Calculations on L10-ordered MnGa with r2SCAN with spin-orbit coupling in second variation yield an orbital moment of the most magnetic atom in r2SCAN of 0.006 μB.

With r2SCAN with spin-orbit coupling in second variation, we obtain for TlBiFe2O5 (P4/mmm) an orbital moment of the most magnetic atom in r2SCAN of 0.018 μB.

With r2SCAN with spin-orbit coupling in second variation, we obtain for TaWFeB2 (No. 65) an orbital moment of the most magnetic atom in r2SCAN of 0.120 μB.

With r2SCAN with spin-orbit coupling in second variation, we obtain for antiperovskite MgCo3C an orbital moment of the most magnetic atom in r2SCAN of 0.049 μB.

Calculations on CaMn4O5 (No. 166) with r2SCAN with spin-orbit coupling in second variation yield an orbital moment of the most magnetic atom in r2SCAN of 0.000 μB.

Calculations on NaMnWCl6 (No. 146) with r2SCAN with spin-orbit coupling in second variation yield an orbital moment of the most magnetic atom in r2SCAN of 0.004 μB.

With r2SCAN with spin-orbit coupling in second variation, we obtain for MnReCl6 (No. 146) an orbital moment of the most magnetic atom in r2SCAN of 0.005 μB.

With r2SCAN with spin-orbit coupling in second variation, we obtain for LiRuO3 (No. 148) an orbital moment of the most magnetic atom in r2SCAN of -0.014 μB.

Calculations on CrMoF6 (No. 148) with r2SCAN with spin-orbit coupling in second variation yield an orbital moment of the most magnetic atom in r2SCAN of -0.025 μB.

Calculations on Rb2CrCl5 (No. 123) with r2SCAN with spin-orbit coupling in second variation yield an orbital moment of the most magnetic atom in r2SCAN of -0.022 μB.

With r2SCAN with spin-orbit coupling in second variation, we obtain for double perovskite bismuth iron chromium oxide an orbital moment of the most magnetic atom in r2SCAN of 0.016 μB.

With r2SCAN with spin-orbit coupling in second variation, we obtain for BaMnPb (P4/nmm) an orbital moment of the most magnetic atom in r2SCAN of 0.037 μB.

With r2SCAN with spin-orbit coupling in second variation, we obtain for CrOCl (Pmmn) an orbital moment of the most magnetic atom in r2SCAN of -0.022 μB.

Calculations on Ta2MnFe (No. 123) with r2SCAN with spin-orbit coupling in second variation yield an orbital moment of the most magnetic atom in r2SCAN of 0.048 μB.

With r2SCAN with spin-orbit coupling in second variation, we obtain for Mn2WF7 (No. 2) an orbital moment of the most magnetic atom in r2SCAN of 0.002 μB.

Calculations on LaCo (No. 166) with r2SCAN with spin-orbit coupling in second variation yield an orbital moment of the most magnetic atom in r2SCAN of 0.061 μB.

With r2SCAN with spin-orbit coupling in second variation, we obtain for Rb2TcBr6 (Fm-3m) an orbital moment of the most magnetic atom in r2SCAN of 0.011 μB.

With r2SCAN with spin-orbit coupling in second variation, we obtain for MnPTe3 (No. 148) an orbital moment of the most magnetic atom in r2SCAN of 0.024 μB.

Calculations on MnPtF6 (No. 148) with r2SCAN with spin-orbit coupling in second variation yield an orbital moment of the most magnetic atom in r2SCAN of -0.007 μB.

Calculations on RbVCl3 (No. 194) with r2SCAN with spin-orbit coupling in second variation yield an orbital moment of the most magnetic atom in r2SCAN of -0.021 μB.

With r2SCAN with spin-orbit coupling in second variation, we obtain for BaMgMnBi2 (No. 129) an orbital moment of the most magnetic atom in r2SCAN of 0.067 μB.

Calculations on W4FeCoB4 (P4/m) with r2SCAN with spin-orbit coupling in second variation yield an orbital moment of the most magnetic atom in r2SCAN of 0.116 μB.

Calculations on FePtF5 (P-1) with r2SCAN with spin-orbit coupling in second variation yield an orbital moment of the most magnetic atom in r2SCAN of 0.045 μB.

With r2SCAN with spin-orbit coupling in second variation, we obtain for Li3CrI6 (No. 12) an orbital moment of the most magnetic atom in r2SCAN of 0.073 μB.

Calculations on FeOsCl8 (No. 63) with r2SCAN with spin-orbit coupling in second variation yield an orbital moment of the most magnetic atom in r2SCAN of 0.026 μB.